Simulation summary

La-Fe-Au compound La3Fe2Au2 (C2/m) by DFT-PBEsol => mean distance from Fe to its 2 nearest neighbours 2.120 Å
Ba-Au compound BaAu (P6_3/mmc) by optB86b-vdW => calculated band gap 0.00 eV
Ag2BiAsO6 (C2), +1.2% uniaxial strain along [100] by DFT-PBEsol => lowest optical phonon at the zone centre (negative if imaginary) 67.63 cm⁻¹
ordered GaP0.5Sb0.5 (R3m), [0001] axis strained uniaxially by +2.4% by DFT-r2SCAN => density of states within about 0.2 eV of the Fermi level 0.021 states/eV per atom, energy relative to the unstrained cell 5.636 meV/atom, uniaxial stress, positive in tension 3.064 GPa
MgHgGe2As4 (I-4), [001] axis strained uniaxially by -2.4% by DFT-HSE06 => calculated band gap 0.61 eV
potassium silver zirconium selenide (KAg3ZrSe4) (P-43m) by DFT-PBEsol => volume 29.0 Å³ per atom
cadmium mercury selenide (Cd5HgSe6) (P3m1) by DFT-HSE06 => calculated smallest direct gap 1.052 eV
barium hafnium selenide (Ba2HfSe4) (I4/mmm), (001) plane strained biaxially by +0.5% by DFT-r2SCAN => energy relative to the unstrained cell 0.549 meV/atom, mean in-plane stress, positive in tension 0.557 GPa
Pb2H2O2ClBr (P3m1) by DFT-PBEsol => static permittivity 17.6
Cs2Rb2Au2HCl (P2/m) by HISS => calculated band gap 2.86 eV
Sr-Cu-Ga compound SrCu2Ga3 (P6/mmm) by r2SCAN+rVV10 => density of states within about 0.2 eV of the Fermi level 0.268 states/eV per atom
lithium tantalum selenide (LiTaSe2) (P-6m2) by SCAN+rVV10 => mean electron mass 0.56 electron masses
Mg3Ir2PdIn3 (P-62m) by SevenNet-l3i5 (machine-learned potential) (remark: without LO-TO splitting) => top optical phonon 298 cm⁻¹
Ti3NbCN3 (P4mm) by vdW-DF2 => volume 10.6 Å³ per atom
cesium potassium gold chloride (Cs2K2AuCl3) (P4/mmm) by DFT-r2SCAN => hole mass (harmonic mean over directions) 0.979 m_e, highest zone-centre vibration of the computed cell 138.5 cm⁻¹, energy of mixing from K4AuCl3 and Cs4AuCl3 in the Pm-3m structure 35.46 meV/atom
As2Se3 (R-3m), +3.6% biaxial strain parallel to (0001), zero out-of-plane strain by optPBE-vdW => energy relative to the unstrained cell 22.13 meV/atom, mean in-plane stress, positive in tension 3.796 GPa